NbIr (P4/mmm, no. 123), point defect Cd_{Nb}, on 1 of 16 sublattice sites / r²SCAN / a-axis lattice constant: 2.868 Å / length of lattice vector c: 3.858 Å / average bond length at the dopant site (12 nearest neighbors): 2.847 Å / relative change in volume per atom: 0.204 %
Rh2CoAl4 (P4/mmm, no. 123) / r²SCAN / a-axis lattice constant: 4.149 Å / length of lattice vector c: 5.720 Å